{"formula": "tetragonal Hf₂GeSiO₈", "sg": "I4̄", "xc": "MACE-MPA-0 (machine-learned potential)", "bulk modulus [GPa]": 223}